## monoclinic NiMgI4 in P2/m, monoclinic
r2SCAN+U+rVV10 results
hole effective mass along the b axis: 0.36 m₀
[101] hole mass: 3.1 m₀
[10−1] hole mass: 4.2 m₀

## monoclinic U(C2O4)2·2H2O in C2/c, monoclinic
r2SCAN+rVV10 results
n(U 6d) per atom summed over filled states: 1.4
uranium 6d band centre (filled states only, valence band top at zero): -6.16 eV
n(U 5f) per atom summed over filled states: 2.6
uranium 5f band centre (filled states only, valence band top at zero): -0.77 eV
n(H 1s) per atom summed over filled states: 0.4
hydrogen 1s band centre (filled states only, valence band top at zero): -8.28 eV

## TbPt2Si in Pnma
r2SCAN meta-GGA results
plasma frequency: 2.75 eV
rms band velocity at the Fermi level: 3.66 ×10⁵ m/s
λ × ρ0: 25.7 ×10⁻¹⁶ Ω m²
lowest Drude plasma frequency: 2.33 eV
maximum plasma frequency: 3.04 eV
ρλ product along the best axis: 22.0 ×10⁻¹⁶ Ω m²

## trigonal Ce2PbCl2 in P-3m1, trigonal
r2SCAN+rVV10 shifted to the HSE06 gap results
RI at 589 nm (polarization ⊥ c): 2.09
index of refraction for c-polarized light (589 nm): 3.34